{"compound": "NiPt3Ge", "space_group": "Pnma", "method": "r²SCAN", "abs(m_spin) on Ni (SOC) [μ_B]": 0.82}
{"compound": "tetragonal Sc₂NpO₆", "space_group": "P4₂/mnm, No. 136", "method": "r²SCAN", "cell volume per atom [Å³/atom]": 13}
{"compound": "rhombohedral Ca₂BiIrO₆", "space_group": "R-3, No. 148", "method": "r²SCAN", "number of 6s electrons per bismuth atom in filled states": 1.7, "barycentre of the filled part of the Bi 6s band referenced to the valence band edge Ev [eV]": -9.13, "number of 6p electrons per bismuth atom in filled states": 1.3, "barycentre of the filled part of the Bi 6p band referenced to the valence band edge Ev [eV]": -5.13, "number of 5d electrons per iridium atom in filled states": 6.4, "barycentre of the filled part of the Ir 5d band referenced to the valence band edge Ev [eV]": -4.43}
{"compound": "steedeite (NaMn₂H₂Si₃BO₁₁)", "method": "r²SCAN+U shifted to the HSE06 gap", "index of refraction at 37° to the b-axis for a wavelength of 589 nm": 1.63, "refractive index n for 589 nm light polarised at 41° to the c axis": 1.64, "real part of the refractive index at 589 nm with the electric field 31° off the a axis": 1.65}